Simulation summary

## Rh3IrMg4 in R-3m, rhombohedral, (10-10) surface, 6.3 Å slab
DFT (PBEsol) results
E_vac − EF: 4.24 eV

## HfBi2SrO6 in R3, rhombohedral
DFT (PBEsol) results
remark: doubtful
reciprocal of the direction-averaged inverse hole effective mass: 2.526 m₀

## Heusler Co2FeGe, point defect Zn_Ge, substituted fraction x = 1/8
PBEsol+DMFT results
long-time d-shell moment in the paramagnet (maximum over sites): 2.576 μB
max. instantaneous d moment: 2.765 μB

## HfPdNiAl in P-6m2
DFT (PBEsol) results
elastic tensor component C33: 273.4 GPa
elastic tensor component C44: 59.13 GPa
Poisson's ratio νH in the Hill approximation: 0.332
aggregate compressional wave velocity VP: 5.021 km s⁻¹
speed of sound (shear waves, polycrystal): 2.516 km s⁻¹
Debye temperature derived from elastic moduli: 338.1 K

## Al10Ba7 in R-3m, rhombohedral, point defect v_Ba^{×} (13-fold site), periodic cell with 34 atoms
DFT (PBEsol) results
D(E) averaged from about 0.4 eV below to about 0.4 eV above EF: 0.535 states/eV per atom

## CrB2 in P63/mmc, neutral B vacancy (site 3 of 3), 48-atom cell, B-rich
DFT (r2SCAN) results
remark: doubtful: the cells may be in different spin or electronic states, so their differences needn't come from the stated change
defect formation enthalpy ΔHf: 2.59 eV

## MnTi2Te6, point defect Cl_Te (next to 2 Mn and 1 Ti) in a sheet, substituted fraction x = 1/18
DFT (PBEsol) results
D(E) averaged from about 0.4 eV below to about 0.4 eV above EF: 0.582 states/eV per atom
spin polarization ratio near the Fermi energy: -10.27 %
net spin magnetic moment per cell: 7.721 μB
largest single-site spin moment (m_max): 2.871 μB

## HfSeHBr, point defect v_Se^{×} in a sheet, periodic cell with 36 atoms
HISS results
remark: doubtful
ionization potential: 5.67 eV

## ZnPdBaSb2 in P4/nmm, tetragonal, (110) surface, 7.1 Å slab
vdW-DF2 results
D(E) averaged from about 0.2 eV below to about 0.2 eV above EF: 0.472 states/eV per atom

## HgCdTe2 in Pm, monoclinic, point defect Al_Hg (site 1 of 3), substituted fraction x = 1/6
DFT (r2SCAN) results
ΔE_sub: 0.00 eV

## scheelite-type ZrSiO4, point defect H_O, substituted fraction x = 1/16
DFT-LDA results
net spin magnetic moment per cell: 0.998 μB
largest single-site spin moment (m_max): 0.326 μB

## Al7Co2Fe2 in C2/m, monoclinic, (010) surface, 11.1 Å slab
DFT (r2SCAN) results
remark: doubtful
E_vac − EF: 4.05 eV

## Pd2CeGe2 in I4/mmm, tetragonal, point defect v_Ce^{×}, periodic cell with 25 atoms
DFT (PBEsol) results
average outward displacement of the defect's nearest neighbors: 0.004 Å
maximum host-atom displacement: 0.029 Å

## AlPtLaSi2 in I4mm, tetragonal
hybrid DFT (HSE06) results
remark: doubtful: it includes the strain energy of another functional's geometry
formation energy from the elements: -0.93 eV/atom

## Fe4YSi2 in P4_2/mnm, tetragonal
HISS results
theoretical band gap Eg: 0.00 eV

## Al5RhTi in P4/mmm, tetragonal, point defect v_Rh^{×}, 28-atom cell, μi = μi(pure element)
rVV10 results
remark: doubtful: it includes the strain energy of another functional's geometry
defect formation enthalpy ΔHf: 2.67 eV

## Ca3N2 in C2/m, monoclinic
hybrid DFT (HSE06) results
theoretical Eg (direct): 2.437 eV
experimental value: Ca3N2 (α, anti-bixbyite, Ia-3): band gap = 1.55 eV

## Zr2FeAl3 in R-3m, neutral Zr-on-Fe antisite, 24-atom cell, from the pure elements
MACE-MPA-0 (machine-learned potential) results
defect formation enthalpy ΔHf: 0.78 eV

## Ba2SeH2 in P-3m1, trigonal
hybrid DFT (HSE06) results
theoretical largest gap near EF: 2.905 eV
theoretical E_gap (HOMO-LUMO): 2.905 eV

## Cu2GeTe3 in Cc, monoclinic, point defect Bi_Ge, substituted fraction x = 1/6
HISS results
D(E) averaged from about 0.4 eV below to about 0.4 eV above EF: 0.131 states/eV per atom

## Al5InSb6 in P3m1, trigonal, point defect v_Al^{×} (site 1 of 5), 48-atom cell, μi = μi(pure element)
DFT (PBEsol) results
remark: doubtful
defect formation enthalpy ΔHf: 2.24 eV

## Al5Rh4Ta in P4/mmm, tetragonal
DFT (r2SCAN) results
volume: 13.9 A^3/atom

## Al12Mo3Ti in Cm, monoclinic
DFT (PBEsol) results
remark: doubtful: the average over energy may be far from the value at the Fermi level itself, and can even change the other way
D(E) averaged from about 0.4 eV below to about 0.4 eV above EF: 0.387 states/eV per atom

## AuBa2O2I in R-3m, rhombohedral
DFT (PBEsol) results
remark: without LO-TO splitting
highest Γ-point phonon frequency: 584 cm⁻¹